formula & symmetry & case & theory & mean transverse strain [%] \\
\hline
Cd7S5Se2 & R3m & +1% uniaxial strain along [1-100] & PBEsol & -0.362 \\